First-principles data

* CuCoZrS4 [Imma]: r²SCAN DOS effective mass m<sub>d</sub>* of the conduction band 1.9 m_e, effective conduction band density of states (300 K) 6.7e+19 cm^-3, ΔE to next CB 0.00 eV, effective mass (holes) 0.93 m_e, hole density-of-states effective mass 2.0 m_e, valence band effective density of states N<sub>v</sub> at room temperature 7.3e+19 cm^-3